Computed values

Rh<sub>2</sub>IrPt<sub>6</sub>B (R3m) | r2SCAN | density: 18.67 g/cm³ | energy above competing phases: 23 meV/atom | cohesive energy: 5.91 eV/atom | states at Fermi level: 1.39 per eV per atom
Rb<sub>2</sub>O<sub>2</sub> (Immm) | DD-r2SCANH with spin-orbit coupling | theoretical band gap: 5.55 eV
Sr<sub>3</sub>Ta<sub>2</sub>V<sub>2</sub>O<sub>12</sub> (P4/mmm) | r2SCAN+U | largest atomic moment: 0.85 μB | magnetisation: 0.10 T | size of the spin polarisation at Fermi level: 100 % | lead of parallel spins over the best other order: 23 meV per magnetic atom
CaMnF<sub>4</sub> (I4/mcm) | r2SCAN+U | volume: 12.7 Å³/atom
VCoB (P-62m) | PBE | volume: 9.5 Å³/atom
Cs<sub>3</sub>SbS<sub>3</sub> (R3c) | PBE | net moment: 0.00 μB/atom
Ca<sub>2</sub>Pt<sub>2</sub>Ag (Immm) | r2SCAN | density: 8.90 g/cm³ | cohesive energy: 4.50 eV/atom | states at Fermi level: 0.31 per eV per atom
KV<sub>2</sub>H<sub>5</sub> (C2/m) | r2SCAN | net moment: 0.00 μB/atom